Simulation summary

| Compound | Case | Method | Remark | Result |
|---|---|---|---|---|
| In-Ga-Zn oxide (amorphous, 5:1:3 metal atomic ratio) | O atom (bonded to 2 In and 1 Ga; 3.79 Å from the defect) at an O vacancy holding one H (charge +1; as H on metal; the missing O was bonded to 3 In and 1 Zn; nearest metals Zn at 1.6 Å, In at 2.1 Å, In at 2.6 Å, Zn at 3.0 Å and In at 3.0 Å) | DFT (r2SCAN) | not checked against measurements; a learned potential made the glass; without the cell's charged background, about 0.2 eV higher per unit of positive charge; with the core hole its sign may differ | initial-state O 1s core-level binding energy shift relative to the O average in the defect-free film -0.15 eV; change in the atom's initial-state O 1s binding energy on introducing the defect 0.09 eV |
| a-Si<sub>3</sub>N<sub>4</sub> surface bearing 4.3 NH<sub>2</sub> groups and 4.3 NH groups per nm² | reaction Ru(chd)(CO)3 → Ru(chd)(CO)2* + CO (Ru(chd)(CO)3 = tricarbonyl(1,3-cyclohexadiene)ruthenium) at a full inhibitor layer of acetic acid (bound by AcOH + NH2* → C2H3O2* + NH3; 4.3 per nm²), 1.16 nm² cell, gas at 10 Pa | transition-state theory on r²SCAN+rVV10 | not checked against measurements; its edge-sharing tetrahedra may be unusually reactive; one patch of a glass that a learned potential made; the slab has a lower form; with estimated vibrations | log10 of the product desorption prefactor in s⁻¹ (250 °C) 14.0 |